r2SCAN+SOC predicts that a neutral missing Au atom (V_Au) in Au₂Cu₂Sn (P4/mbm, no. 127) (30-atom supercell, elemental reference states) (remark: doubtful: it includes the strain energy of another functional's geometry) has a formation energy of 0.7 eV.
MS2 gives neutral antisite Si on the Mo sublattice (Si_Mo) in NbWMo₂Si₈ (I4/mmm, no. 139) (24-atom supercell, elemental reference states) (remark: doubtful: it includes the strain energy of another functional's geometry) a formation energy of 4.9 eV.
PBEsol predicts that a neutral missing O atom (V_O) (next to 1 Cd and 3 Mg) in CdMg₄ZnO₆ (Cm, no. 8) (36-atom supercell, elemental reference states) has a formation energy of 4.5 eV.
rVV10 predicts that a neutral missing Be atom (V_Be) in BeSe (P4/nmm, no. 129) (64-site supercell, μ_Se at the Se-rich limit) has a formation energy of 1.4 eV.
PBEsol predicts that neutral antisite Ni on the Ga sublattice (Ni_Ga) in Ni₅GaBi (P4/mmm, no. 123) (28-atom supercell, elemental reference states) has a formation energy of 1.7 eV.
HSE06 gives neutral antisite Mo on the As sublattice (Mo_As) in MoPAs (C2/m, no. 12) (36-atom supercell, elemental reference states) (remark: doubtful: it includes the strain energy of another functional's geometry) a formation energy of 2.6 eV.
HSE06 gives a neutral missing P atom (V_P) in NaBeP (P6₃/mmc, no. 194) (54-atom supercell, elemental reference states) (remark: doubtful: it includes the strain energy of another functional's geometry) a formation energy of 5.1 eV.
PBEsol predicts that neutral antisite Ga on the N sublattice (Ga_N) in Y₂ScGaN (P4/mmm, no. 123) (30-atom supercell, elemental reference states) has a formation energy of 7.2 eV.
LDA gives a neutral In vacancy (site 1 of 4) in In4Ga2P5As (Pm) (24-atom cell, from the pure elements) (remark: doubtful: it includes the strain energy of another functional's geometry) a formation energy of 3.9 eV.
PBEsol predicts that a neutral missing Ni atom (V_Ni) in Ba₂NiO₄ (I4/mmm, no. 139) (35-atom supercell, elemental reference states) has a formation energy of 4.3 eV.
SOGGA predicts that a neutral missing Ga atom (V_Ga) (site 3 of 6) in Ga₆N₅Sb (Pm, no. 6) (24-atom supercell, elemental reference states) (remark: doubtful: it includes the strain energy of another functional's geometry) has a formation energy of -0.3 eV.
PBEsol gives a neutral Ni interstitial in WCo4NiSi9 (R3m) (45-atom cell, from the pure elements) a formation energy of -0.1 eV.
SevenNet-l3i5 (machine-learned potential) gives the neutral Ca self-interstitial (Caᵢ) in Ca₂Rh₃NiGa₄ (P4̄m2, no. 115) (30-atom supercell, elemental reference states) a formation energy of 1.8 eV.
PBEsol predicts that a neutral missing Si atom (V_Si) in LaRh₂ZnSi (P4/nmm, no. 129) (30-atom supercell, elemental reference states) has a formation energy of 3.6 eV.
r2SCAN+rVV10 predicts that a neutral missing Cu atom (V_Cu) (site 1 of 5) in Ti₆Cu₅Al (P4mm, no. 99) (48-atom supercell, elemental reference states) has a formation energy of 1.4 eV.
HSE06 gives a neutral Mo vacancy (site 2 of 4) in MoO3 (P1) (32-atom cell, Mo-rich) (remark: doubtful: it includes the strain energy of another functional's geometry) a formation energy of 11.2 eV.
r2SCAN+rVV10 predicts that a neutral missing S atom (V_S) (site 4 of 8) in NbW₂SnS₈ (P3m1, no. 156) (36-atom supercell, elemental reference states) has a formation energy of 2.6 eV.
PET-OMat-S (machine-learned potential) gives a neutral missing In atom (V_In) in ordered In₀.₄Ga₀.₆P (I4̄m2, no. 119) (30-atom supercell, elemental reference states) a formation energy of 3.6 eV.
rVV10 gives a neutral Li interstitial in NaAgCl6 (P-1) (32-atom cell, from the pure elements) a formation energy of -3.3 eV.
PET-OMAD-S (machine-learned potential) predicts that neutral antisite Ta on the vanadium sublattice (Ta_V) in ZrTaV₂Ge₂ (P4mm, no. 99) (24-atom supercell, elemental reference states) has a formation energy of 0.3 eV.
PET-OMat-S (machine-learned potential) predicts that a neutral Pd vacancy in PtPdNi2 (Cm) (36-atom cell, from the pure elements) has a formation energy of 1.4 eV.
HSE06 predicts that a neutral missing Sc atom (V_Sc) (8-fold site) in Sc₄PdAg₃ (P4/mmm, no. 123) (32-atom supercell, elemental reference states) (remark: doubtful: it includes the strain energy of another functional's geometry) has a formation energy of 2.0 eV.
PET-OMat-S (machine-learned potential) gives a neutral missing Co atom (V_Co) (site 1 of 4) in TiTaIr₂Co₄ (Pmm2, no. 25) (32-atom supercell, elemental reference states) a formation energy of 2.1 eV.
rVV10 gives neutral antisite Sn on the Pd sublattice (Sn_Pd) in PdSnS₄ (C2/m, no. 12) (36-atom supercell, elemental reference states) a formation energy of -0.5 eV.
r²SCAN gives a neutral missing Al atom (V_Al) in Ti₄Fe₅Al (P4/mmm, no. 123) (40-atom supercell, elemental reference states) a formation energy of 4.1 eV.
MACE-MPA-0 (machine-learned potential) gives a neutral missing Rh atom (V_Rh) (12-fold site) in Y₃Rh₉Sn₃Si₂ (P6̄2m, no. 189) (34-atom supercell, elemental reference states) a formation energy of 1.9 eV.
HSE06 predicts that neutral Li in an interstitial position (Liᵢ) in AcScTeO₆ (P312, no. 149) (27-atom supercell, elemental reference states) (remark: doubtful: it includes the strain energy of another functional's geometry) has a formation energy of -0.1 eV.
HSE06 predicts that neutral antisite Sn on the Ca sublattice (Sn_Ca) in CaLaInSn (F4̄3m, no. 216) (32-atom supercell, elemental reference states) (remark: doubtful: it includes the strain energy of another functional's geometry) has a formation energy of 0.9 eV.
r2SCAN+D4 predicts that a neutral missing Te atom (V_Te) in LaTeO₄F (C2/m, no. 12) (28-atom supercell, elemental reference states) (remark: doubtful: it includes the strain energy of another functional's geometry) has a formation energy of 6.4 eV.
vdW-DF-cx predicts that neutral antisite Nb on the Sc sublattice (Nb_Sc) in ScNbCo₄ (F4̄3m, no. 216) (24-atom supercell, elemental reference states) (remark: doubtful: it includes the strain energy of another functional's geometry) has a formation energy of 0.6 eV.
r²SCAN predicts that neutral antisite In on the Ba sublattice (In_Ba) in Ba₂Ag₄InSn₃ (P4̄m2, no. 115) (30-atom supercell, elemental reference states) has a formation energy of 3.0 eV.
HSE06 predicts that a neutral missing Hf atom (V_Hf) (site 5 of 5) in TiHf₅NbC₇ (Cm, no. 8) (42-atom supercell, elemental reference states) (remark: doubtful: it includes the strain energy of another functional's geometry) has a formation energy of 11.0 eV.